Simulation summary

HSE predicts that In substituting for Sn (site 5 of 5) in Sn5Ge3Si4 in Pm (1 in 10) has a substitution energy of 0.2 eV.
HSE predicts that Sn substituting for Al in Hf3Ti3Al2 in Pmmm (1 in 8) (remark: doubtful: it includes the strain energy of another functional's geometry) has a substitution energy of -0.1 eV.
GGA-PBEsol gives a substitutional Pr impurity at the La site (Pr_La) in NbLaMg₂N₄ in No. 31 (site fraction 1/4) a substitution energy of 0.2 eV.
SevenNet-l3i5 (machine-learned potential) predicts that a substitutional Cu impurity at the Nb site (Cu_Nb) (site 2 of 2) in IrNb in No. 51 (site fraction 1/12) has a substitution energy of 0.6 eV.
SevenNet-l3i5 (machine-learned potential) predicts that a substitutional Pd impurity at the Cu site (Pd_Cu) in CuZr₄As in No. 124 (site fraction 1/4) has a substitution energy of -1.0 eV.
GGA-PBEsol gives a substitutional Ni impurity at the Cu site (Ni_Cu) in CuAuV₄C₂ in No. 187 (site fraction 1/4) a substitution energy of -0.3 eV.
PBEsol+SOC predicts that Al substituting for Sn in SnGe6 in P-1 (1 in 4) (remark: doubtful: it includes the strain energy of another functional's geometry) has a substitution energy of 0.1 eV.
r2SCAN+D4 predicts that a substitutional Se impurity at the Te site (Se_Te) (site 1 of 3) in Cd₅MgTe₆ in No. 115 (site fraction 1/12) has a substitution energy of -0.3 eV.
GGA-PBEsol predicts that a substitutional N impurity at the O site (N_O) (2-fold site) in InNaGe₂O₆ in No. 15 (site fraction 1/24) has a substitution energy of 4.7 eV.
HSE predicts that a substitutional Zn impurity at the Ag site (Zn_Ag) in AuAgS₂ in No. 2 (site fraction 1/9) (remark: doubtful: it includes the strain energy of another functional's geometry) has a substitution energy of -0.2 eV.
PET-MAD-S 1.6 (machine-learned potential) gives a substitutional As impurity at the P site (As_P) in Al₂GaPSb₂ in No. 8 (site fraction 1/6) a substitution energy of 0.1 eV.
GGA-PBEsol gives Cd substituting for Zn (site 1 of 3) in HgZn2O3 in Fdd2 (1 in 8) a substitution energy of 0.8 eV.
BEEF-vdW gives a substitutional Tl impurity at the Sn site (Tl_Sn) (next to 6 Se) in Sn₂Ge₃SSe₄ in No. 8 (site fraction 1/6) (remark: doubtful: it includes the strain energy of another functional's geometry) a substitution energy of 0.4 eV.
PET-OMat-S (machine-learned potential) gives Ca substituting for In in wolframite InTaO4 in P2/c (1 in 4) a substitution energy of -1.7 eV.
GGA-PBEsol gives a substitutional Ir impurity at the In site (Ir_In) in B1 InAs (site fraction 1/16) (remark: doubtful) a substitution energy of -0.3 eV.
optB86b-vdW predicts that Sb substituting for Ta in Ta3Sn in Pm-3n (1 in 24) (remark: doubtful: it includes the strain energy of another functional's geometry) has a substitution energy of 0.9 eV.
SevenNet-0 (machine-learned potential) gives a substitutional Cl impurity at the F site (Cl_F) (next to 1 Ga) in GaAg₂MgF₇ weberite (site fraction 1/28) a substitution energy of 1.5 eV.
GGA-PBEsol gives a substitutional Cl impurity at the S site (Cl_S) in SnAu₂BaS₄ in No. 23 (site fraction 1/16) a substitution energy of 0.3 eV.
TM gives Y substituting for Sr in SrMg2Bi2 in P-1 (1 in 5) (remark: doubtful: it includes the strain energy of another functional's geometry) a substitution energy of 1.4 eV.
SevenNet-l3i5 (machine-learned potential) gives a substitutional La impurity at the Ca site (La_Ca) (site 1 of 2) in Al₃Ca₂Si₄ in No. 4 (site fraction 1/8) a substitution energy of -0.8 eV.
r²SCAN gives Cs substituting for Ba in BaMgSiS4 in P21/m (1 in 4) a substitution energy of 3.0 eV.
r2SCAN+SOC gives Au substituting for Pd in A15 V3Pd in Pm-3n (1 in 8) (remark: doubtful: it includes the strain energy of another functional's geometry) a substitution energy of 0.1 eV.
r²SCAN gives V substituting for Ge (site 2 of 2) in Ge3N4 in P31c (1 in 12) a substitution energy of -1.2 eV.
HSE predicts that a substitutional S impurity at the O site (S_O) in Cu₂BaO₄ in No. 88 (site fraction 1/16) (remark: doubtful: it includes the strain energy of another functional's geometry) has a substitution energy of 1.9 eV.
optB88-vdW gives a substitutional Cs impurity at the K site (Cs_K) in KH₃O₂ in No. 14 (site fraction 1/8) (remark: doubtful: it includes the strain energy of another functional's geometry) a substitution energy of 0.3 eV.
SevenNet-0 (machine-learned potential) predicts that a substitutional Ru impurity at the Cu site (Ru_Cu) in chalcopyrite AlCuTe₂ (site fraction 1/8) has a substitution energy of 1.3 eV.
MS1 predicts that a substitutional Hf impurity at the Ti site (Hf_Ti) in TiF₃ in No. 221 (site fraction 1/8) (remark: doubtful: it includes the strain energy of another functional's geometry) has a substitution energy of -1.2 eV.
HSE predicts that a substitutional Pd impurity at the Pt site (Pd_Pt) (4-fold site) in Pt₃IrLa₂Si₄ in No. 115 (site fraction 1/12) (remark: doubtful: it includes the strain energy of another functional's geometry) has a substitution energy of 0.5 eV.
r2SCAN+SOC predicts that a substitutional Ag impurity at the Pt site (Ag_Pt) in Ga₄Zn₃PtBa₂ in No. 115 (site fraction 1/4) (remark: doubtful: it includes the strain energy of another functional's geometry) has a substitution energy of 1.2 eV.
r2SCAN+rVV10 gives a substitutional I impurity at the Te site (I_Te) (site 1 of 3) in MoWSTe₃ in No. 8 (site fraction 1/12) a substitution energy of 0.5 eV.
r2SCAN+D4 predicts that Tl substituting for Hg in Mg3HgSe4 in P-43m (1 in 4) has a substitution energy of 0.5 eV.
optPBE-vdW predicts that a substitutional Cu impurity at the Cd site (Cu_Cd) in Hg₃CdSTe₃ in No. 160 (site fraction 1/4) (remark: doubtful: it includes the strain energy of another functional's geometry) has a substitution energy of 0.9 eV.